Task: estimate the PET-OMAD-S (machine-learned potential) result for Mg2SrAs2 (space group No. 164).
Answer: atomic volume 25 Å3/atom

Q: What does r²SCAN+D4 give for Ag4Au5 (space group No. 139)?
A: The atomic volume is 17 Å3/atom.

Task: estimate the HSE12s result for Al4RhNiIr (space group No. 38).
Answer: atomic volume 14 Å3/atom

Task: estimate the HSE result for Ta5TiGe3 (space group No. 146).
Answer: atomic volume 18 Å3/atom